Relaxed structures from a DFT study of interstitial F near the interface of Si4O5N2 on Si(001)

They can include metastable forms and reference structures, such as a clean host or a free molecule. Learned potentials proposed many of the starting structures, and made any amorphous part.

A periodic cell (H6N22O54Si154), relaxed in r2SCAN:
236
Lattice="11.5491 0 0 0 11.5491 0 -0.5436 -0.5228 28.8671" pbc="T T T"
Si 4.37 7.151 0.06
O 10.877 7.271 0.147
O 0.397 11.342 0.306
O 3.332 11.254 0.372
Si 10.3 11.413 0.492
Si 2.222 3.602 0.645
Si 9.27 3.847 0.555
Si 4.98 11.185 0.623
Si 5.26 3.354 0.67
Si 9.454 7.446 1
Si 2.247 7.654 0.98
Si 1.851 11.336 1.135
O 5.782 4.764 1.35
O 5.499 7.493 1.634
Si 9.557 1.794 1.797
Si 1.793 5.59 1.991
Si 9.539 9.565 1.959
Si 5.487 1.534 2.082
Si 5.503 9.253 2.119
Si 1.852 1.843 2.196
Si 9.354 5.527 2.24
Si 1.756 9.411 2.386
Si 5.604 5.95 2.451
Si 7.573 1.726 3.245
Si 7.555 9.517 3.329
Si 11.363 1.866 3.388
Si 11.406 5.564 3.415
Si 11.3 9.469 3.537
Si 3.709 1.728 3.598
Si 3.581 5.631 3.568
Si 3.698 9.428 3.644
Si 7.548 5.7 3.682
Si 7.53 11.425 4.734
Si 7.51 3.626 4.782
Si 11.382 3.705 4.846
Si 11.351 7.504 4.824
Si 11.348 11.46 4.777
Si 3.715 3.689 4.896
Si 7.592 7.677 4.891
Si 3.689 11.375 4.938
Si 3.652 7.517 4.973
Si 9.439 11.429 6.15
Si 1.756 3.684 6.219
Si 5.64 3.673 6.229
Si 9.435 3.69 6.182
Si 1.696 7.546 6.247
Si 5.637 7.563 6.236
Si 1.705 11.408 6.183
Si 5.65 11.409 6.194
Si 9.485 7.571 6.256
Si 1.744 1.756 7.566
Si 5.618 1.75 7.58
Si 9.439 1.769 7.559
Si 1.738 5.614 7.592
Si 5.647 5.621 7.577
Si 9.431 5.617 7.574
Si 1.702 9.502 7.553
Si 5.613 9.497 7.575
Si 9.473 9.527 7.563
Si 3.676 1.746 8.913
Si 7.527 1.756 8.939
Si 11.376 1.755 8.925
Si 3.692 5.631 8.929
Si 3.643 9.507 8.886
Si 7.54 9.502 8.926
Si 11.374 9.524 8.946
Si 7.535 5.627 8.968
Si 11.361 5.618 8.953
Si 3.655 -0.16 10.296
Si 7.521 -0.15 10.333
Si -0.163 -0.138 10.343
Si -0.171 3.668 10.287
Si 3.681 3.669 10.261
Si 7.516 3.674 10.282
Si -0.17 7.593 10.278
Si 3.656 7.6 10.261
Si 7.532 7.588 10.288
Si 1.769 3.649 11.638
Si 9.438 3.634 11.615
Si 5.592 3.683 11.634
Si 9.465 7.611 11.633
Si 5.58 7.665 11.615
Si 1.77 -0.157 11.711
Si 5.561 -0.153 11.672
Si 9.455 -0.143 11.694
Si 1.747 7.565 11.664
Si 9.482 5.611 12.836
Si 5.532 5.697 12.849
Si 5.558 1.763 13.028
Si 1.752 5.585 12.961
Si 1.749 1.764 13.08
Si 9.439 1.766 13.07
Si 1.803 9.467 13.09
Si 5.612 9.528 13.117
Si 9.448 9.501 13.079
Si 7.515 5.775 14.038
Si -0.217 5.44 14.25
Si 3.689 5.675 14.311
Si 7.475 1.729 14.392
Si -0.155 9.426 14.406
Si -0.186 1.715 14.452
Si 3.674 1.819 14.454
Si 3.711 9.465 14.536
Si 7.554 9.631 14.518
Si 7.322 3.865 15.29
Si -0.13 7.367 15.528
Si 7.525 7.552 15.586
Si -0.188 -0.232 15.818
Si 3.731 -0.097 15.829
Si -0.269 3.619 15.843
Si 3.607 3.816 15.758
Si 3.727 7.478 15.876
Si 7.616 -0.01 16.065
Si 9.06 3.864 16.751
Si 5.619 4.453 16.806
Si 9.48 7.09 16.773
Si 5.774 6.805 16.945
Si 1.677 6.887 16.934
Si 1.742 0.178 17.036
H 1.726 1.677 17.048
Si 1.696 4.38 17.073
Si 5.576 -0.037 17.322
N 9.277 5.435 17.41
Si 9.675 -0.031 17.483
O 8.297 2.767 17.785
O 1.361 7.857 18.232
O 5.358 10.115 18.221
N 5.646 1.35 18.439
O 6.037 3.962 18.354
N 9.764 7.639 18.414
O 10.235 1.129 18.536
O 6.272 6.985 18.503
O 9.468 10.241 18.466
Si 6.897 2.607 18.615
O 1.974 3.714 18.556
Si 9.69 6.011 18.945
Si 1.836 -0.05 19.372
Si 9.377 8.94 19.423
O 11.122 5.443 19.452
N 3.553 -0.1 19.624
O 3.405 8.671 19.571
Si 4.419 9.943 19.562
Si 1.795 8.38 19.693
Si 4.534 1.325 19.801
Si 7.124 7.066 19.883
Si 10.858 1.33 20.042
N 1.036 1.491 19.961
Si 1.914 3.042 20.036
N 7.788 8.669 20.012
O 7.4 2.327 20.119
N 8.47 5.925 20.118
N 1.175 9.995 20.065
N 3.476 2.53 20.576
O 1.343 7.103 20.679
O 7.549 -0.295 20.803
Si 0.43 5.703 20.813
O 10.359 9.027 20.766
O 5.404 9.707 20.823
O 10.585 -0.002 20.907
O 10.142 2.509 20.904
H 6.129 6.837 20.931
O 1.312 4.299 20.976
Si 7.01 9.75 21.07
Si 7.043 1.19 21.242
Si -0.12 10.2 21.185
N 5.362 1.166 21.354
Si 8.996 5.647 21.725
N 10.729 5.874 22.017
H 2.898 0.524 22.09
Si 3.871 1.619 22.079
O 8.608 4.16 22.225
Si 9.246 2.68 22.272
O 7.996 1.651 22.463
O 8.082 6.699 22.553
O 7.322 9.282 22.603
O 0.512 10.39 22.676
Si 7.223 7.828 23.314
O 5.631 7.456 23.357
O 3.928 2.061 23.648
O 10.168 2.468 23.574
H 1.258 4.772 23.712
Si 10.942 6.18 23.702
O 10.774 7.766 24.041
Si 0.985 10.905 24.166
H 7.035 4.414 24.324
N 0.848 5.496 24.289
O 3.211 8.117 24.315
O 2.493 -0.057 24.361
O 9.638 5.548 24.454
O 0.043 0.575 24.643
Si 4.691 7.542 24.672
Si 3.569 1.039 24.907
N 7.826 7.755 24.916
Si 10.466 1.684 24.954
N 0.859 9.491 25.118
N 7.089 4.981 25.159
Si 8.374 6.096 25.309
Si 10.887 8.76 25.325
O 4.904 0.245 25.37
O 4.581 6.06 25.359
O 9.781 9.927 25.412
Si 2.183 8.518 25.528
O 9.185 0.926 25.589
N 5.362 8.628 25.823
Si 1.339 5.564 25.943
O 10.95 2.79 26.015
Si 7.048 8.828 26.031
N 7.27 10.539 25.996
O 3.044 1.934 26.148
Si 5.709 5.176 26.151
O 1.819 7.088 26.212
Si 8.89 11.018 26.23
O 2.452 4.447 26.305
Si 5.935 -0.081 26.596
O 2.946 9.412 26.625
N 5.097 3.678 26.708
O 10.854 7.909 26.693
N 8.845 6.151 26.938
Si 3.401 3.312 26.971
N -0.001 5.268 26.991
O 6.556 1.305 27.149
Si 4.438 9.157 27.158
Si -0.394 3.637 27.369
O 6.254 6.034 27.445
Si 10.44 6.509 27.412
O 7.438 8.379 27.55
Si 6.119 2.732 27.788
O 9.224 11.004 27.823
Si 7.608 6.794 27.949
N 5.097 10.594 27.854
O 0.755 2.859 28.186
O 4.371 8.085 28.342
O 7.473 3.418 28.367
O 9.94 3.657 28.409
H 1.039 7.345 28.548
N 3.215 3.052 28.702

A periodic cell (FH12N44O108Si308, charge +1), relaxed in HSE06:
473
Lattice="11.5491 11.5491 0 -11.5491 11.5491 0 -0.5436 -0.5228 28.8671" pbc="T T T"
O -0.662 7.266 0.142
O -0.633 18.822 0.157
O 0.396 11.329 0.333
O -11.155 11.36 0.338
O -8.238 11.352 0.345
Si 4.249 7.529 0.38
O 3.325 11.217 0.398
Si -1.25 11.407 0.514
Si 10.302 11.424 0.524
Si 2.219 3.563 0.646
Si -2.246 3.834 0.562
Si 4.968 11.165 0.641
Si -6.593 11.334 0.614
Si -2.281 15.375 0.561
O 5.179 17.58 0.638
Si -6.954 7.54 0.684
Si -6.322 14.943 0.67
Si 2.191 15.116 0.657
Si 5.177 14.79 0.82
Si -2.097 7.436 0.992
Si 2.063 7.648 1.034
Si -2.068 18.996 0.993
Si 2.292 19.126 1.044
Si -9.695 11.363 1.137
Si 1.844 11.34 1.153
O -5.848 16.383 1.318
O 5.409 7.5 1.657
O -5.966 8.131 1.831
Si -1.984 13.338 1.821
Si 9.566 13.339 1.824
Si 1.798 5.538 2.033
Si -2.003 9.567 1.968
Si 1.798 17.069 2.046
Si -1.975 21.107 1.972
Si 5.492 12.949 2.143
Si -6.07 13.175 2.104
Si 5.471 16.75 2.057
Si -2.157 5.509 2.226
Si 5.541 9.366 2.224
Si -9.701 13.395 2.24
Si 1.849 13.378 2.232
Si -2.187 17.073 2.231
Si -6.006 9.715 2.296
Si 1.77 9.444 2.447
Si 1.828 20.975 2.385
Si 5.586 5.918 2.505
Si 7.587 13.244 3.265
Si -3.969 13.303 3.264
Si -0.189 1.865 3.417
Si -4.148 5.581 3.423
Si -0.144 5.557 3.449
Si 7.617 9.513 3.376
Si -3.931 9.66 3.404
Si -0.188 13.406 3.415
Si -0.153 17.103 3.432
Si 3.653 17.093 3.521
Si -0.195 20.999 3.53
Si 3.572 5.636 3.625
Si -0.254 9.456 3.562
Si 3.705 13.246 3.632
Si -7.843 13.306 3.632
Si 3.708 9.445 3.715
Si -7.85 9.569 3.743
Si -3.984 17.256 3.684
Si -4.049 7.601 4.706
Si 7.501 15.177 4.743
Si -0.201 7.492 4.842
Si 7.548 11.417 4.769
Si 11.371 11.449 4.784
Si -3.968 11.505 4.819
Si -0.196 11.456 4.802
Si -4.034 15.189 4.799
Si -0.175 19.044 4.829
Si -0.168 3.699 4.874
Si 7.598 7.667 4.915
Si -7.844 15.245 4.943
Si -0.164 15.248 4.865
Si 3.709 15.213 4.923
Si 3.713 19.059 4.877
Si 3.654 7.522 5.017
Si 3.676 11.382 5.002
Si -7.894 11.463 5.043
Si -2.135 3.692 6.171
Si -2.153 7.524 6.151
Si -5.9 7.552 6.19
Si -9.87 11.441 6.249
Si -5.887 11.431 6.225
Si 1.692 11.405 6.225
Si 5.66 11.403 6.218
Si 9.462 11.415 6.161
Si -2.079 11.456 6.205
Si -5.903 15.23 6.25
Si -2.108 15.242 6.199
Si 1.755 15.223 6.239
Si 5.651 15.212 6.222
Si 1.756 19.079 6.192
Si 1.746 3.687 6.254
Si 1.685 7.549 6.273
Si 5.646 7.562 6.264
Si -2.044 19.118 6.262
Si -2.108 9.482 7.513
Si 1.724 21.029 7.534
Si 1.727 1.778 7.619
Si -5.897 5.621 7.555
Si -2.133 5.621 7.551
Si 1.737 5.618 7.615
Si -5.925 9.483 7.552
Si 1.696 9.497 7.578
Si 5.62 9.495 7.597
Si 9.486 9.518 7.574
Si -5.923 13.312 7.608
Si -2.085 13.338 7.599
Si 1.743 13.307 7.593
Si 5.629 13.302 7.588
Si 9.443 13.319 7.553
Si -5.895 17.17 7.6
Si -2.104 17.168 7.584
Si 1.758 17.171 7.582
Si -0.192 1.769 8.949
Si -0.206 5.626 8.945
Si 3.695 5.632 8.944
Si -7.89 9.498 8.871
Si -4.009 9.492 8.914
Si -0.208 9.499 8.925
Si 3.645 9.504 8.898
Si 7.553 9.498 8.937
Si -7.87 13.3 8.931
Si 3.686 13.294 8.918
Si 7.537 13.298 8.94
Si -0.168 17.174 8.948
Si 3.706 17.179 8.919
Si -0.151 21.059 8.937
Si -4.016 5.626 8.955
Si -4.011 13.31 8.957
Si -0.162 13.314 8.959
Si -4 17.178 8.977
Si -0.156 -0.145 10.336
Si -4.026 3.674 10.272
Si -0.182 3.684 10.295
Si -7.884 7.597 10.252
Si -4.016 7.582 10.281
Si -0.176 7.59 10.278
Si 3.66 7.6 10.271
Si 7.54 7.586 10.297
Si -7.885 11.379 10.29
Si -4.022 11.389 10.327
Si -0.175 11.392 10.332
Si 3.661 11.389 10.301
Si 7.53 11.395 10.338
Si -7.863 15.22 10.274
Si -4.021 15.227 10.292
Si -0.153 15.232 10.299
Si 3.691 15.22 10.257
Si -0.16 19.141 10.28
Si -2.114 3.639 11.617
Si 1.767 3.655 11.637
Si -2.088 7.61 11.63
Si -5.964 7.663 11.607
Si 5.586 7.665 11.617
Si -5.947 15.232 11.636
Si -2.096 15.188 11.616
Si 1.785 15.203 11.64
Si 5.602 15.228 11.624
Si -2.074 19.161 11.634
Si 1.744 7.563 11.661
Si -9.772 11.387 11.702
Si -5.98 11.39 11.666
Si -2.094 11.4 11.693
Si 1.765 11.381 11.699
Si 5.569 11.393 11.673
Si 9.465 11.398 11.693
Si 1.757 19.111 11.657
Si -2.065 5.613 12.834
Si -6.008 5.693 12.835
Si 5.54 5.696 12.844
Si -2.056 17.162 12.835
Si 1.755 5.587 12.96
Si -5.981 13.308 13.021
Si 5.567 13.312 13.022
Si 1.765 17.137 12.959
Si -2.103 1.764 13.061
Si 1.753 1.762 13.069
Si -9.742 9.463 13.082
Si -5.931 9.524 13.111
Si -2.101 9.496 13.077
Si 1.804 9.463 13.086
Si 5.619 9.527 13.118
Si 9.454 9.497 13.081
Si -2.101 13.314 13.062
Si 1.752 13.306 13.067
Si -4.032 5.775 14.026
Si -4.027 17.324 14.026
Si -0.213 5.441 14.243
Si -0.204 16.989 14.243
Si 3.696 5.673 14.301
Si 3.702 17.221 14.299
Si -0.181 1.713 14.441
Si -0.152 9.422 14.399
Si -4.065 13.278 14.381
Si -0.179 13.261 14.442
Si 7.483 13.276 14.382
Si -7.87 13.367 14.439
Si 3.677 13.363 14.439
Si -0.147 20.969 14.4
Si -7.833 9.46 14.524
Si 3.714 9.46 14.529
Si -3.993 9.628 14.513
Si 7.559 9.627 14.517
Si -4.223 3.865 15.276
Si -4.22 15.415 15.276
Si -0.124 7.364 15.524
Si -0.121 18.91 15.525
Si -4.019 7.544 15.572
Si -4.015 19.09 15.575
Si 3.608 3.814 15.741
Si 3.607 15.361 15.739
Si -0.269 3.62 15.828
Si -11.734 11.317 15.804
Si -0.186 11.317 15.808
Si -7.816 11.45 15.812
Si 3.732 11.451 15.817
Si -0.265 15.168 15.829
Si -7.808 7.468 15.86
Si 3.741 7.468 15.865
Si -3.93 11.539 16.055
Si 7.617 11.54 16.058
Si -2.489 3.864 16.741
Si -2.485 15.41 16.74
Si -2.067 7.082 16.764
Si -5.927 15.996 16.786
Si 5.619 15.997 16.785
Si -2.064 18.622 16.765
Si -5.765 6.798 16.934
Si 5.787 6.796 16.938
Si 1.691 6.879 16.918
Si 1.695 18.423 16.916
Si -9.804 11.743 17.013
Si 1.744 11.741 17.019
H -9.821 13.242 17.001
H 1.724 13.241 17.008
Si 1.697 4.376 17.053
Si 1.7 15.922 17.056
Si -5.975 11.513 17.308
Si 5.571 11.514 17.314
N -2.264 5.431 17.404
N -2.261 16.974 17.413
Si -1.873 11.515 17.471
Si 9.675 11.512 17.467
O -3.259 2.76 17.761
O -3.256 14.302 17.754
O 1.387 7.84 18.221
O -6.191 10.12 18.207
O 5.353 10.121 18.211
O 1.392 19.382 18.22
O -5.509 15.499 18.329
O 6.033 15.501 18.328
N -1.796 7.639 18.4
O -2.085 10.236 18.446
O 9.463 10.231 18.439
N -5.908 12.9 18.415
N 5.639 12.9 18.425
N -1.796 19.183 18.399
O -1.314 1.111 18.529
O 1.973 3.714 18.537
O -5.26 6.984 18.488
O 6.293 6.976 18.493
O -1.311 12.667 18.53
O 1.977 15.264 18.542
Si -4.652 14.146 18.591
Si 6.893 14.151 18.595
Si -1.861 6.016 18.939
Si -1.857 17.562 18.946
Si -9.707 11.503 19.347
Si -2.17 8.943 19.411
Si 1.84 11.505 19.356
Si -2.171 20.488 19.404
O -0.431 5.454 19.451
Si -7.124 9.95 19.549
O -0.428 17.006 19.463
O -8.131 8.675 19.562
O 3.412 8.675 19.568
Si 4.42 9.949 19.554
N -7.993 11.454 19.601
N 3.554 11.454 19.611
Si 1.806 8.377 19.68
Si 1.814 19.924 19.676
Si -7.015 12.878 19.777
Si 4.532 12.877 19.788
N 1.04 1.491 19.936
Si -4.417 7.073 19.871
N 1.04 13.044 19.942
Si -4.413 18.62 19.877
Si -0.683 1.315 20.029
Si 1.913 3.044 20.015
N -3.754 8.674 20.01
N 7.794 8.674 20.007
N -10.361 9.991 20.033
N 1.186 9.995 20.045
Si -0.685 12.872 20.032
Si 1.916 14.596 20.022
N -3.077 5.932 20.114
O -4.143 13.857 20.089
O 7.396 13.867 20.097
N -3.067 17.486 20.128
N -8.076 14.077 20.557
N 3.474 14.076 20.568
O 1.346 7.107 20.67
O -1.176 9.032 20.743
O 1.355 18.659 20.671
O -1.176 20.573 20.733
Si 0.433 5.71 20.803
O -6.141 9.716 20.808
O 5.406 9.713 20.811
O -3.996 11.247 20.831
O 7.548 11.252 20.812
Si 0.441 17.263 20.812
O -1.405 2.48 20.901
H -5.419 6.848 20.917
H 6.138 6.847 20.926
O -0.942 11.542 20.899
O 10.615 11.534 20.901
O -1.404 14.038 20.906
O 1.313 4.303 20.955
O 1.319 15.856 20.962
Si -4.54 9.744 21.072
Si 7.009 9.749 21.064
Si -0.102 10.196 21.17
Si -4.508 12.74 21.226
Si 7.038 12.74 21.226
Si -0.099 21.732 21.159
N -6.188 12.721 21.324
N 5.359 12.718 21.337
Si -2.551 5.645 21.716
Si -2.536 17.205 21.732
N -0.817 5.88 22.013
N -0.801 17.439 22.03
H -8.652 12.067 22.064
H 2.896 12.07 22.086
Si -7.678 13.161 22.053
Si 3.871 13.164 22.067
O -2.92 4.152 22.205
O -2.906 15.712 22.224
Si -2.304 2.666 22.259
Si -2.3 14.22 22.268
O -3.572 13.222 22.45
O 7.981 13.209 22.449
O -3.479 6.675 22.554
O -4.247 9.254 22.601
O 7.309 9.271 22.596
O -3.462 18.241 22.57
O -11.013 10.338 22.653
O 0.533 10.384 22.664
Si -4.343 7.802 23.31
Si 7.219 7.824 23.313
O -5.932 7.43 23.369
O 5.631 7.441 23.368
O -1.4 2.444 23.572
O -7.605 13.582 23.627
O 3.943 13.594 23.64
O -1.395 13.979 23.578
H 1.263 4.792 23.698
Si -0.617 6.175 23.698
H 1.301 16.349 23.704
Si -0.596 17.723 23.719
O -0.79 7.756 24.051
Si -10.552 10.873 24.136
O -0.766 19.304 24.082
Si 0.996 10.892 24.158
H -4.494 4.361 24.334
N 0.835 5.491 24.29
O -8.334 8.087 24.349
O 3.219 8.091 24.331
O -9.052 11.475 24.332
N 0.846 17.015 24.313
O -1.917 5.536 24.446
O 2.502 11.489 24.373
H -4.492 15.959 24.354
O -1.909 17.102 24.462
O 0.035 0.533 24.587
O 0.044 12.098 24.646
Si -6.855 7.51 24.694
Si 4.702 7.534 24.685
Si -1.059 1.657 24.933
N -3.741 7.728 24.915
Si -7.969 12.56 24.878
Si 3.574 12.596 24.909
N -3.735 19.319 24.922
Si -1.084 13.204 24.955
N 0.865 9.468 25.105
N 0.874 21.032 25.125
N -4.453 4.935 25.163
N -4.445 16.537 25.18
Si -3.184 6.074 25.302
Si -0.658 8.743 25.331
Si -3.169 17.664 25.311
O -6.954 6.021 25.368
O 4.607 6.069 25.399
O -6.65 11.757 25.365
O 4.908 11.829 25.427
Si -0.646 20.306 25.354
Si 2.178 8.486 25.528
O -1.769 9.897 25.457
O 9.781 9.908 25.468
Si -9.362 8.497 25.553
O -2.356 12.444 25.606
O 9.224 12.469 25.626
N -6.188 8.608 25.84
N 5.362 8.655 25.817
Si 1.334 5.538 25.937
O -0.507 2.754 25.973
Si -4.504 8.806 26.035
Si 7.048 8.852 26.038
N -4.281 10.518 26.015
N 7.272 10.57 26.046
O -0.606 14.315 26.018
Si 1.338 17.096 25.963
O -8.489 13.46 26.118
O 3.032 13.509 26.128
Si -5.825 5.142 26.16
O 1.827 7.058 26.224
Si -5.818 16.72 26.175
O 1.803 18.621 26.225
O 2.443 4.413 26.286
Si -2.661 10.996 26.256
Si 8.906 11.021 26.268
O 2.465 16.019 26.4
O 2.928 9.388 26.633
Si -5.633 11.43 26.598
O -0.661 7.88 26.694
O -8.605 9.371 26.669
Si 5.939 11.507 26.653
N -6.449 15.219 26.714
O -0.661 19.461 26.727
N 5.087 15.229 26.805
N -2.693 6.142 26.927
Si -8.148 14.831 26.942
N -2.692 17.73 26.939
N 0 5.238 26.998
Si 3.394 14.84 27.014
N -0.012 16.8 26.996
Si 4.432 9.19 27.131
Si -7.111 9.101 27.19
O -5.05 12.821 27.178
Si -0.402 3.597 27.337
O 6.508 12.88 27.286
O -5.264 6.026 27.411
Si -1.106 6.488 27.403
Si -0.416 15.169 27.366
Si -1.096 18.059 27.419
O -4.099 8.363 27.55
O -5.277 17.562 27.482
O 7.416 8.382 27.555
Si -5.451 14.261 27.802
Si -3.93 6.78 27.935
N -6.463 10.554 27.871
N 5.081 10.593 27.88
O -2.329 10.998 27.851
O 9.222 11.009 27.863
Si 6.069 14.314 27.933
Si -3.931 18.352 27.948
O 0.696 2.844 28.239
O -7.189 7.9 28.248
O 0.71 14.391 28.213
O -1.697 3.557 28.27
O 4.381 8.095 28.314
F 3.755 5.659 28.432
O -4.095 14.914 28.403
O -1.642 15.204 28.391
O -4.15 3.456 28.536
H 1.038 7.375 28.535
H 1.232 18.824 28.551
N 3.18 14.532 28.73
N -8.36 14.56 28.675
